[r²SCAN] Mn at the coincidence interface of Rh(111) with O-terminated α-quartz SiO2(0001), substituting for Rh 1.4 Å from the interface plane, towards the SiO2, one solute atom per 0.81 nm², matched at 13:4 surface cells, rotated by 13.9°, SiO2 strained by -1.5% and -1.5% (remark: not checked against measurements; an idealized interface, with no sites tried inside the SiO2): solute binding energy relative to a substitutional site in bulk Rh, negative if bound = -1.67 eV
[r²SCAN] Nb segregant at the Ta-terminated Rh(111)/WC-type TaN(0001) coincidence interface, solute occupying the most compressed Rh site, one per 1.00 nm², surface cells matched 16:13, rotated by 13.9°, TaN strained 1.5% and 1.5% (remark: not checked against measurements; an idealized interface, with no sites tried inside the TaN): solute binding energy relative to a substitutional site in bulk Rh, negative if bound = 0.34 eV
[r²SCAN] nickel impurity at the CSL Σ3 (112)[1-10] symmetric tilt boundary in face-centred cubic rhodium, most stable interstitial site, solute coverage of 1 atom per 0.71 nm² (remark: this method missed its lab check): solute binding energy relative to a substitutional site in bulk Rh, negative if bound = 1.38 eV
[GGA-PBEsol] Mn segregant at the N-terminated Rh(111)/TiN(111) coincidence interface, solute coverage 1 atom per 1.00 nm², 16:13 coincidence cell, 13.9° rotation, TiN strained -0.4% and -0.4% (remark: not checked against measurements; an idealized interface, with no sites tried inside the TiN): E_seg at the most favorable segregation site, relative to a substitutional site in bulk Rh (negative if bound) = -0.53 eV
[r²SCAN] Pd at the coincidence interface of Rh(111) with β-Si3N4(0001), substituting for Rh 1.1 Å from the interface plane, one solute atom per 1.56 nm², matched at 25:3 surface cells, rotated by 30°, Si3N4 strained by 2% and 2% (remark: not checked against measurements; an idealized interface, with no sites tried inside the Si3N4): solute binding energy relative to a substitutional site in bulk Rh, negative if bound = -0.38 eV
[GGA-PBEsol] Ni segregated to the Rh(111)/Ru(0001) coherent interface, interfacial solute density of one atom per 0.75 nm², 1:1 surface cells in coincidence at 0°, ruthenium layer strained by -0.6% and -0.6% (remark: not checked against measurements; an idealized interface, with no sites tried inside the Ru): E_seg at the most favorable segregation site, relative to a substitutional site in bulk Rh (negative if bound) = -0.04 eV
[r²SCAN] Zn at the coincidence interface of Rh(111) with Al-terminated α-Al2O3(0001), substituting on the most compressed Rh site, one solute atom per 0.75 nm², matched at 3:1 surface cells, rotated by 30°, Al2O3 strained by -2.2% and -2.2% (remark: not checked against measurements; an idealized interface, with no sites tried inside the Al2O3; the cell's two interfaces act on each other across the thin layer; the host has moments that may be an artifact): solute binding energy relative to a substitutional site in bulk Rh, negative if bound = -0.19 eV
[r²SCAN+rVV10] Ta at the coincidence interface of Rh(111) with two sheets of graphene, most compressed Rh site substituted, 1 solute/0.81 nm², supercell of 13:16 surface cells, relative rotation 13.9°, strain in graphene -1.6% and -1.6% (remark: not checked against measurements; an idealized interface, with no sites tried inside the graphene): solute binding energy relative to a substitutional site in bulk Rh, negative if bound = -0.45 eV
[r²SCAN] Zn at the Rh(111)‖3C-SiC(111) coincidence interface, SiC being Si-terminated, most open Rh site, solute density 1/0.75 nm⁻², coincidence cell 4:3, twist 30°, ε(SiC) = 0.7%, 0.7% (remark: not checked against measurements; an idealized interface, with no sites tried inside the SiC): solute binding energy relative to a substitutional site in bulk Rh, negative if bound = 0.18 eV